DFT results

r2SCAN predicts that orthorhombic NiPdPtGe (space group Fmmm) has a crystal density of 13.08 g/cm³, an energy relative to competing phases of 57 meV/atom, a cohesive energy of 4.91 eV per atom and a D(E<sub>F</sub>) of 0.23 per eV per atom.
r2SCAN gives tetragonal TaCd<sub>8</sub>Zn<sub>7</sub>Si<sub>16</sub>P<sub>32</sub> (space group I-4) a crystal density of 3.83 g/cm³, an energy relative to competing phases of 62 meV/atom and a cohesive energy of 3.58 eV per atom.
r²SCAN+rVV10 gives cubic beryllium arsenide (space group Ia-3) a crystal density of 3.97 g/cm³, an energy relative to competing phases of 44 meV/atom and a cohesive energy of 3.70 eV per atom.
r2SCAN predicts that trigonal Ca<sub>4</sub>Bi<sub>2</sub>O<sub>9</sub> (space group P-3c1) has a crystal density of 5.53 g/cm³, an energy relative to competing phases of 7 meV/atom and a cohesive energy of 4.82 eV per atom.
Experiment gives GeSb2Te4 (stable, layered, R-3m) a density of 6.467 g/cm³ (calculated from lattice parameters). r²SCAN+rVV10 gives rhombohedral GST124 (space group R3m) a crystal density of 6.26 g/cm³, an energy relative to competing phases of 15 meV/atom and a cohesive energy of 2.89 eV per atom.
vdW-DF3-opt2 predicts that trigonal Sb<sub>4</sub>AsTe<sub>7</sub> (space group P-3m1) has a crystal density of 6.43 g/cm³, an energy relative to competing phases of 36 meV/atom and a D(E<sub>F</sub>) of 0.49 per eV per atom.
r2SCAN predicts that orthorhombic ZnGa<sub>2</sub>GeN<sub>4</sub> (space group Pmn2<sub>1</sub>) has a crystal density of 6.07 g/cm³, an energy relative to competing phases of -1 meV/atom and a cohesive energy of 4.24 eV per atom.
r2SCAN gives Hf8Ti8Pd48O (space group P3m1) (no spin) a crystal density of 11.61 g/cm³, a cohesive energy of 5.19 eV per atom and a D(E<sub>F</sub>) of 0.224 per eV per atom.
r2SCAN predicts that orthorhombic Na<sub>2</sub>AuBi (space group Cmcm) has a crystal density of 7.02 g/cm³, an energy relative to competing phases of -34 meV/atom and a cohesive energy of 2.42 eV per atom.
r²SCAN+rVV10 gives Td-niobium iridium tetratelluride a crystal density of 8.28 g/cm³, an energy relative to competing phases of -25 meV/atom, a cohesive energy of 4.53 eV per atom and a D(E<sub>F</sub>) of 0.17 per eV per atom.
r2SCAN predicts that TcCuAl2 (space group P4/mmm) has a crystal density of 6.73 g/cm³, an energy relative to competing phases of -12 meV/atom, a cohesive energy of 4.76 eV per atom and a D(E<sub>F</sub>) of 0.30 per eV per atom.
r2SCAN predicts that monoclinic Ag<sub>2</sub>HgSe<sub>2</sub> (space group C2/m) has a crystal density of 7.34 g/cm³, an energy relative to competing phases of 4 meV/atom and a cohesive energy of 2.43 eV per atom.